Computed values

* hexagonal La2O3, O–O defect pair (O(i)–O(i)), charge -1, spin 1/2, about C1 symmetry, nucleus: La with 8 O at 2.34 to 2.87 Å, 2.71 Å from the atom with the most spin: DD-PBE0 on HSE06 geometries (remark: this charge is never the stable one; the isotropic part lacks core polarization) ¹³⁹La isotropic hyperfine coupling constant -20.2 MHz, axial component T of the ¹³⁹La A-tensor (A∥ = a_iso + 2T) 1.99 MHz